{"compound": "H interstitial in amorphous In-Zn-O (In:Zn = 1:3)", "system": "charge +1, H bonded to an O whose Zn neighbours lie at 1.98, 2.05, 2.21 Å, next O at 2.31 Å from the H", "method": "r2SCAN", "remark": "a learned potential made the glass; this method's wavenumbers just missed their lab check", "harmonic O–H stretch wavenumber [1/cm]": 3690, "d_O-H [angstrom]": 0.969, "net Bader charge of H [e]": 0.57}
{"compound": "H interstitial in amorphous In-Ga-Zn-O (In:Ga:Zn = 3:1:2)", "system": "charge +1, H bonded to an O whose In neighbours lie at 2.21, 2.21, 2.21 Å, next O at 1.64 Å from the H", "method": "r2SCAN", "remark": "a learned potential made the glass; this method's wavenumbers just missed their lab check", "harmonic O–H stretch wavenumber [1/cm]": 3031, "d_O-H [angstrom]": 0.999, "net Bader charge of H [e]": 0.62}
{"compound": "interstitial H in amorphous In-Sn-Zn oxide (In:Sn:Zn = 1:1:1)", "system": "charge -1, as a hydroxyl whose O is bonded to Zn at 1.97 Å, Sn at 2.21 Å, Zn at 2.42 Å, with the next O 1.82 Å from H", "method": "r2SCAN", "remark": "a learned potential made the glass; this method's wavenumbers just missed their lab check", "harmonic O–H stretch wavenumber [1/cm]": 3408, "d_O-H [angstrom]": 0.981, "net Bader charge of H [e]": 0.58}
{"compound": "interstitial H in amorphous In-Ga-Zn oxide (In:Ga:Zn = 1:2:1)", "system": "charge -1, as a hydroxyl whose O is bonded to Ga at 2.15 Å, In at 2.19 Å, In at 2.27 Å, with the next O 2.32 Å from H", "method": "r2SCAN", "remark": "a learned potential made the glass; this method's wavenumbers just missed their lab check", "harmonic O–H stretch wavenumber [1/cm]": 3693, "d_O-H [angstrom]": 0.969, "net Bader charge of H [e]": 0.59}
{"compound": "H interstitial in amorphous In-Ga-O (In:Ga = 1:2)", "system": "-1 charge state, OH with O bonded to Ga×2 (1.81/2.06 Å), d(H···O) = 1.86 Å to the next O", "method": "r2SCAN", "remark": "a learned potential made the glass; this method's wavenumbers just missed their lab check", "harmonic O–H stretch wavenumber [1/cm]": 3401, "d_O-H [angstrom]": 0.981, "net Bader charge of H [e]": 0.63}
{"compound": "H interstitial in amorphous In-Ga-Zn-O (In:Ga:Zn = 2:1:2)", "system": "hydroxyl on Ga and Zn (O–metal distances 1.82 and 1.99 Å in that order), charge -1, closest O to H outside the hydroxyl at 1.7 Å", "method": "r2SCAN", "remark": "a learned potential made the glass; this method's wavenumbers just missed their lab check", "harmonic O–H stretch wavenumber [1/cm]": 3036, "d_O-H [angstrom]": 1.000, "net Bader charge of H [e]": 0.63}
{"compound": "H interstitial in amorphous In-Ga-O (In:Ga = 3:1)", "system": "charge state +1, H forms a hydroxyl on an O with one Ga (2.09 Å) and two In neighbours (2.18, 2.27 Å), nearest other O 2.0 Å from H", "method": "r2SCAN", "remark": "a learned potential made the glass; this method's wavenumbers just missed their lab check", "harmonic O–H stretch wavenumber [1/cm]": 3554, "d_O-H [angstrom]": 0.974, "net Bader charge of H [e]": 0.61}
{"compound": "interstitial H in amorphous In-Ga-Zn oxide (In:Ga:Zn = 2:1:1)", "system": "charge +1, as a hydroxyl whose O is bonded to Ga at 1.88 Å, Ga at 1.92 Å, with the next O 2.0 Å from H", "method": "r2SCAN", "remark": "a learned potential made the glass; this method's wavenumbers just missed their lab check", "harmonic O–H stretch wavenumber [1/cm]": 3425, "d_O-H [angstrom]": 0.981, "net Bader charge of H [e]": 0.63}
{"compound": "H_i in low-density a-InGaZnO₄ (ρ = 5.24 g/cm³)", "system": "hydroxyl on Ga and Zn (O–metal distances 1.86 and 1.92 Å in that order), charge +1, closest O to H outside the hydroxyl at 2.01 Å", "method": "r2SCAN", "remark": "a learned potential made the glass; this method's wavenumbers just missed their lab check", "harmonic O–H stretch wavenumber [1/cm]": 3422, "d_O-H [angstrom]": 0.982, "net Bader charge of H [e]": 0.62}
{"compound": "H interstitial in amorphous In-Ga-Zn-O (In:Ga:Zn = 10:1:1)", "system": "q = -1, O–H configuration, O bonds to In/Zn/In of 2.20/2.30/2.37 Å, second-shortest H–O distance 2.02 Å", "method": "r2SCAN", "remark": "a learned potential made the glass; this method's wavenumbers just missed their lab check", "harmonic O–H stretch wavenumber [1/cm]": 3527, "d_O-H [angstrom]": 0.976, "net Bader charge of H [e]": 0.59}
{"compound": "H interstitial in amorphous In-Ga-Zn-O (In:Ga:Zn = 5:1:3)", "system": "q = -1, O–H configuration, O bonds to Zn/In/Zn of 1.99/2.23/2.26 Å, second-shortest H–O distance 1.82 Å", "method": "r2SCAN", "remark": "a learned potential made the glass; this method's wavenumbers just missed their lab check", "harmonic O–H stretch wavenumber [1/cm]": 3303, "d_O-H [angstrom]": 0.986, "net Bader charge of H [e]": 0.61}
{"compound": "interstitial H in amorphous In-Ga-Zn oxide (In:Ga:Zn = 1:4:1)", "system": "charge -1, as a hydroxyl whose O is bonded to Ga at 2.03 Å, Ga at 2.06 Å, In at 2.49 Å, with the next O 1.9 Å from H", "method": "r2SCAN", "remark": "a learned potential made the glass; this method's wavenumbers just missed their lab check", "harmonic O–H stretch wavenumber [1/cm]": 3374, "d_O-H [angstrom]": 0.983, "net Bader charge of H [e]": 0.60}
{"compound": "H interstitial in amorphous In-Ga-Zn-O (In:Ga:Zn = 4:1:1)", "system": "hydroxyl on Ga and In (O–metal distances 1.93 and 2.25 Å in that order), charge +1, closest O to H outside the hydroxyl at 2.3 Å", "method": "r2SCAN", "remark": "a learned potential made the glass; this method's wavenumbers just missed their lab check", "harmonic O–H stretch wavenumber [1/cm]": 3670, "d_O-H [angstrom]": 0.971, "net Bader charge of H [e]": 0.59}
{"compound": "H interstitial in amorphous In-Ga-Zn-O (In:Ga:Zn = 4:2:3)", "system": "q = -1, H attached to an O that binds In at 2.20 Å, In at 2.23 Å and Zn at 2.31 Å, with the second-nearest O 2.03 Å from H", "method": "r2SCAN", "remark": "a learned potential made the glass; this method's wavenumbers just missed their lab check", "harmonic O–H stretch wavenumber [1/cm]": 3463, "d_O-H [angstrom]": 0.981, "net Bader charge of H [e]": 0.60}
{"compound": "H interstitial in amorphous In-Ga-Zn-O (In:Ga:Zn = 5:1:6)", "system": "charge state -1, H forms a hydroxyl on an O with one Zn (2.04 Å) and two In neighbours (2.14, 2.27 Å), nearest other O 1.56 Å from H", "method": "r2SCAN", "remark": "a learned potential made the glass; this method's wavenumbers just missed their lab check", "harmonic O–H stretch wavenumber [1/cm]": 2669, "d_O-H [angstrom]": 1.019, "net Bader charge of H [e]": 0.63}
{"compound": "H interstitial in amorphous In-Ga-Zn-O (In:Ga:Zn = 2:2:1)", "system": "charge state +1, H forms a hydroxyl on an O with one Zn (1.99 Å) and two In neighbours (2.12, 2.55 Å), nearest other O 1.85 Å from H", "method": "r2SCAN", "remark": "a learned potential made the glass; this method's wavenumbers just missed their lab check", "harmonic O–H stretch wavenumber [1/cm]": 3341, "d_O-H [angstrom]": 0.985, "net Bader charge of H [e]": 0.62}
{"compound": "H interstitial in amorphous In-Ga-Zn-O (In:Ga:Zn = 2:3:1)", "system": "charge state -1, H forms a hydroxyl on an O with one Zn (1.96 Å) and two In neighbours (2.20, 2.23 Å), nearest other O 1.64 Å from H", "method": "r2SCAN", "remark": "a learned potential made the glass; this method's wavenumbers just missed their lab check", "harmonic O–H stretch wavenumber [1/cm]": 3146, "d_O-H [angstrom]": 0.992, "net Bader charge of H [e]": 0.64}
{"compound": "H interstitial in amorphous In-Ga-Zn-O (In:Ga:Zn = 1:1:2)", "system": "charge +1, H bonded to an O whose Zn neighbours lie at 1.93, 2.05, 2.06 Å, next O at 1.81 Å from the H", "method": "r2SCAN", "remark": "a learned potential made the glass; this method's wavenumbers just missed their lab check", "harmonic O–H stretch wavenumber [1/cm]": 3342, "d_O-H [angstrom]": 0.984, "net Bader charge of H [e]": 0.61}
{"compound": "H interstitial in amorphous Ga-Zn-O (Ga:Zn = 2:1)", "system": "q = -1, H attached to an O that binds Ga at 2.00 Å, Ga at 2.14 Å and Zn at 2.14 Å, with the second-nearest O 2.01 Å from H", "method": "r2SCAN", "remark": "a learned potential made the glass; this method's wavenumbers just missed their lab check", "harmonic O–H stretch wavenumber [1/cm]": 3527, "d_O-H [angstrom]": 0.976, "net Bader charge of H [e]": 0.60}
{"compound": "H interstitial in amorphous In-Zn-O (In:Zn = 1:1)", "system": "q = +1, H attached to an O that binds Zn at 2.04 Å, Zn at 2.05 Å and In at 2.24 Å, with the second-nearest O 2.49 Å from H", "method": "r2SCAN", "remark": "a learned potential made the glass; this method's wavenumbers just missed their lab check", "harmonic O–H stretch wavenumber [1/cm]": 3652, "d_O-H [angstrom]": 0.970, "net Bader charge of H [e]": 0.58}
{"compound": "interstitial H in amorphous In-Ga-Zn oxide (In:Ga:Zn = 1:3:2)", "system": "charge +1, as a hydroxyl whose O is bonded to In at 2.14 Å, Zn at 2.17 Å, In at 2.27 Å, with the next O 2.25 Å from H", "method": "r2SCAN", "remark": "a learned potential made the glass; this method's wavenumbers just missed their lab check", "harmonic O–H stretch wavenumber [1/cm]": 3609, "d_O-H [angstrom]": 0.974, "net Bader charge of H [e]": 0.62}
{"compound": "interstitial H in amorphous In-Zn oxide (In:Zn = 1:2)", "system": "charge +1, as a hydroxyl whose O is bonded to In at 2.12 Å, In at 2.14 Å, with the next O 1.82 Å from H", "method": "r2SCAN", "remark": "a learned potential made the glass; this method's wavenumbers just missed their lab check", "harmonic O–H stretch wavenumber [1/cm]": 3457, "d_O-H [angstrom]": 0.978, "net Bader charge of H [e]": 0.60}
{"compound": "H at an interstitial site in a-In₂O₃", "system": "charge -1, H bonded to an O whose In neighbours lie at 2.23, 2.38, 2.59 Å, next O at 1.88 Å from the H", "method": "r2SCAN", "remark": "a learned potential made the glass; this method's wavenumbers just missed their lab check", "harmonic O–H stretch wavenumber [1/cm]": 3334, "d_O-H [angstrom]": 0.986, "net Bader charge of H [e]": 0.59}
{"compound": "H interstitial in amorphous In-Ga-Zn-O (In:Ga:Zn = 1:1:4)", "system": "hydroxyl on Zn and In (O–metal distances 1.93 and 2.22 Å in that order), charge -1, closest O to H outside the hydroxyl at 2.5 Å", "method": "r2SCAN", "remark": "a learned potential made the glass; this method's wavenumbers just missed their lab check", "harmonic O–H stretch wavenumber [1/cm]": 3747, "d_O-H [angstrom]": 0.966, "net Bader charge of H [e]": 0.56}
{"compound": "H interstitial in amorphous In-Ga-Zn-O (In:Ga:Zn = 3:2:1)", "system": "charge +1, H bonded to an O whose In neighbours lie at 2.16, 2.30, 2.37 Å, next O at 2.13 Å from the H", "method": "r2SCAN", "remark": "a learned potential made the glass; this method's wavenumbers just missed their lab check", "harmonic O–H stretch wavenumber [1/cm]": 3519, "d_O-H [angstrom]": 0.979, "net Bader charge of H [e]": 0.60}
{"compound": "H interstitial in amorphous In-Ga-O (In:Ga = 2:1)", "system": "q = +1, H attached to an O that binds Ga at 1.96 Å, Ga at 2.28 Å and In at 2.28 Å, with the second-nearest O 1.84 Å from H", "method": "r2SCAN", "remark": "a learned potential made the glass; this method's wavenumbers just missed their lab check", "harmonic O–H stretch wavenumber [1/cm]": 3259, "d_O-H [angstrom]": 0.990, "net Bader charge of H [e]": 0.61}
{"compound": "H interstitial in amorphous In-Ga-Zn-O (In:Ga:Zn = 2:1:3)", "system": "q = +1, hydroxyl, d(O–Ga) = 2.04 Å, d(O–Zn) = 2.17 Å, d(O–In) = 2.36 Å, d(H···O) = 2.11 Å to the next O", "method": "r2SCAN", "remark": "a learned potential made the glass; this method's wavenumbers just missed their lab check", "harmonic O–H stretch wavenumber [1/cm]": 3599, "d_O-H [angstrom]": 0.972, "net Bader charge of H [e]": 0.58}
{"compound": "H interstitial in amorphous In-Zn-O (In:Zn = 2:1)", "system": "charge -1, H bonded to an O whose In neighbours lie at 2.19, 2.50, 2.57 Å, next O at 1.99 Å from the H", "method": "r2SCAN", "remark": "a learned potential made the glass; this method's wavenumbers just missed their lab check", "harmonic O–H stretch wavenumber [1/cm]": 3433, "d_O-H [angstrom]": 0.981, "net Bader charge of H [e]": 0.57}
{"compound": "interstitial H in amorphous Ga-Zn oxide (Ga:Zn = 1:5)", "system": "charge +1, as a hydroxyl whose O is bonded to Ga at 1.90 Å, Zn at 2.08 Å, Zn at 2.26 Å, with the next O 1.61 Å from H", "method": "r2SCAN", "remark": "a learned potential made the glass; this method's wavenumbers just missed their lab check", "harmonic O–H stretch wavenumber [1/cm]": 2797, "d_O-H [angstrom]": 1.012, "net Bader charge of H [e]": 0.63}
{"compound": "H interstitial in amorphous In-Ga-Sn-O (In:Ga:Sn = 4:1:1)", "system": "charge +1, H bonded to an O whose In neighbours lie at 2.17, 2.19, 2.45 Å, next O at 1.46 Å from the H", "method": "r2SCAN", "remark": "a learned potential made the glass; this method's wavenumbers just missed their lab check", "harmonic O–H stretch wavenumber [1/cm]": 2533, "d_O-H [angstrom]": 1.025, "net Bader charge of H [e]": 0.62}
{"compound": "H interstitial in amorphous In-Zn-O (In:Zn = 1:5)", "system": "charge -1, H bonded to an O whose Zn neighbours lie at 2.01, 2.05, 2.05 Å, next O at 1.67 Å from the H", "method": "r2SCAN", "remark": "a learned potential made the glass; this method's wavenumbers just missed their lab check", "harmonic O–H stretch wavenumber [1/cm]": 2963, "d_O-H [angstrom]": 1.002, "net Bader charge of H [e]": 0.61}
{"compound": "H interstitial in amorphous Ga-Zn-O (Ga:Zn = 5:1)", "system": "hydroxyl on Zn and Ga (O–metal distances 1.95 and 1.96 Å in that order), charge -1, closest O to H outside the hydroxyl at 2.3 Å", "method": "r2SCAN", "remark": "a learned potential made the glass; this method's wavenumbers just missed their lab check", "harmonic O–H stretch wavenumber [1/cm]": 3667, "d_O-H [angstrom]": 0.969, "net Bader charge of H [e]": 0.58}